Computed values

## ferruccite (NaBF4) (Cmcm)
HSE06 results
formation energy: -3.10 eV per atom
measured: formation enthalpy -1774 kJ/mol (single crystal, 298 K)

## Ho₄Si₃S₁₂ (R3c, no. 161), temperature: 300
Boltzmann equation in PET-OMat, on a structure that the potential relaxed and DFT didn't results
average phonon thermal conductivity at 300 K from Boltzmann transport with an ML potential: 0.49 W m-1 K-1
BTE-calculated κ_latt in the direction of easiest heat flow at 300 K (ML interatomic potential): 0.71 W m-1 K-1
phonon thermal conductivity κ_ph in the direction where it is lowest, from the Boltzmann equation with an ML potential at 300 K: 0.38 W m-1 K-1
highest-to-lowest directional ratio of lattice thermal conductivity κ_l at 300 K obtained by solving the BTE with a machine learning potential (MLP): 1.87
directionally averaged lattice thermal conductivity κ_L of the isotopically pure crystal at 300 K from the phonon BTE with an ML potential: 0.49 W m-1 K-1
MLIP-predicted mean relative line width of the phonon modes at 300 K from the Peierls-Boltzmann equation: 3.5 %